At the r²SCAN+rVV10 level, ordered LiSr₀.₇₅Ca₀.₂₅As in P6₃mc, No. 186 shows a theoretical density of 3.84 g/cm^3, a decomposition energy (negative if stable) of 15 meV atom⁻¹ and a cohesive energy Ec of 3.44 eV/atom.

According to optB86b-vdW, Ca₂PbI₆ in R3̄m, No. 166 has a theoretical density of 4.76 g/cm^3 and a decomposition energy (negative if stable) of 1 meV atom⁻¹.

According to r²SCAN+rVV10, lanthanum monoiodide in R3̄m, No. 166 has a theoretical density of 6.66 g/cm^3, a decomposition energy (negative if stable) of 81 meV atom⁻¹, a cohesive energy Ec of 4.05 eV/atom and a D(EF) of 0.61 per eV per atom.

According to r2SCAN, Na2NbWO5N in Pc has a theoretical density of 5.87 g/cm^3, a decomposition energy (negative if stable) of 25 meV atom⁻¹ and a cohesive energy Ec of 5.78 eV/atom.

According to r²SCAN+rVV10, Ti3Ag7Ga2 in P4/mmm has a theoretical density of 8.80 g/cm^3, a decomposition energy (negative if stable) of 45 meV atom⁻¹, a cohesive energy Ec of 3.76 eV/atom and a D(EF) of 0.50 per eV per atom.

According to r²SCAN+rVV10, NaBaSb in Pnma, No. 62 has a theoretical density of 4.53 g/cm^3, a decomposition energy (negative if stable) of -77 meV atom⁻¹ and a cohesive energy Ec of 3.12 eV/atom.

At the r²SCAN+rVV10 level, AgAlGeSe₄ in I4̄, No. 82 shows a theoretical density of 4.88 g/cm^3, a decomposition energy (negative if stable) of 11 meV atom⁻¹ and a cohesive energy Ec of 3.64 eV/atom.

According to r2SCAN, Zr₂NH₂ in P3̄m1, No. 164 has a theoretical density of 6.44 g/cm^3, a decomposition energy (negative if stable) of -6 meV atom⁻¹ and a D(EF) of 0.33 per eV per atom.

At the r2SCAN level, LiSi in I41/a shows a theoretical density of 1.87 g/cm^3, a decomposition energy (negative if stable) of -8 meV atom⁻¹ and a cohesive energy Ec of 3.33 eV/atom. In experiments on it, the density is 1.852 g/cm³.

At the r²SCAN+rVV10 level, YScCl₆ in R3, No. 146 shows a theoretical density of 2.60 g/cm^3, a decomposition energy (negative if stable) of 12 meV atom⁻¹ and a cohesive energy Ec of 4.64 eV/atom.

At the r²SCAN+rVV10 level, TlCrSe₂ in R3̄m, No. 166 shows a theoretical density of 7.44 g/cm^3, a decomposition energy (negative if stable) of 7 meV atom⁻¹, a cohesive energy Ec of 3.59 eV/atom and a D(EF) of 0.11 per eV per atom.

According to r²SCAN+rVV10, AgHgGaSe3 in C2 has a theoretical density of 6.66 g/cm^3, a decomposition energy (negative if stable) of 27 meV atom⁻¹ and a cohesive energy Ec of 2.91 eV/atom.

At the r2SCAN level, BaPr2ZnS5 in I4/mcm shows a theoretical density of 4.97 g/cm^3 and a decomposition energy (negative if stable) of 5 meV atom⁻¹.

At the PBEsol level, Na₂ZnSiS₄ in Pc, No. 7 shows a theoretical density of 2.53 g/cm^3.

According to r2SCAN, iridium monophosphide in Pnma, No. 62 has a theoretical density of 12.87 g/cm^3, a decomposition energy (negative if stable) of 202 meV atom⁻¹, a cohesive energy Ec of 5.70 eV/atom and a D(EF) of 0.33 per eV per atom.

According to r²SCAN+rVV10, P2O5 in Fdd2 has a theoretical density of 2.75 g/cm^3, a decomposition energy (negative if stable) of 14 meV atom⁻¹ and a cohesive energy Ec of 5.20 eV/atom. When it is measured, the density is 2.7 g/cm³ (orthorhombic). When P4O10 (phase not stated) is measured, the cohesive energy is 1612.8 kcal/mol (crystalline, atomization enthalpy at 298 K, thermochemical enthalpies).

According to r2SCAN, Mo₄PdP₅ in P6₃/mmc, No. 194 has a theoretical density of 7.31 g/cm^3, a cohesive energy Ec of 4.98 eV/atom and a D(EF) of 0.297 per eV per atom.

According to r²SCAN+rVV10, yttrium dibromide in I4/mmm, No. 139 has a theoretical density of 5.19 g/cm^3, a decomposition energy (negative if stable) of 126 meV atom⁻¹, a cohesive energy Ec of 4.25 eV/atom and a D(EF) of 0.28 per eV per atom.

At the r²SCAN+rVV10 level, V₃AsN in Cmcm, No. 63 shows a theoretical density of 6.69 g/cm^3, a decomposition energy (negative if stable) of 56 meV atom⁻¹, a cohesive energy Ec of 5.43 eV/atom and a D(EF) of 0.61 per eV per atom.

According to r2SCAN, TiSnSb in Fddd has a theoretical density of 7.32 g/cm^3, a decomposition energy (negative if stable) of 49 meV atom⁻¹, a cohesive energy Ec of 3.83 eV/atom and a D(EF) of 0.52 per eV per atom.

According to r²SCAN+rVV10, ZrSn2O6 in P-31m has a theoretical density of 6.46 g/cm^3 and a cohesive energy Ec of 5.80 eV/atom.

According to r2SCAN, LaLu₂Rh in P4/mmm, No. 123 has a theoretical density of 9.48 g/cm^3, a decomposition energy (negative if stable) of 70 meV atom⁻¹, a cohesive energy Ec of 4.99 eV/atom and a D(EF) of 1.04 per eV per atom.

At the r2SCAN level, AuSe₂ in Pa3̄, No. 205 shows a theoretical density of 8.60 g/cm^3, a decomposition energy (negative if stable) of 132 meV atom⁻¹, a cohesive energy Ec of 2.78 eV/atom and a D(EF) of 0.46 per eV per atom.

According to r²SCAN+rVV10, KHgBi in P3m1, No. 156 has a theoretical density of 6.81 g/cm^3, a decomposition energy (negative if stable) of 22 meV atom⁻¹, a cohesive energy Ec of 1.74 eV/atom and a D(EF) of 0.06 per eV per atom.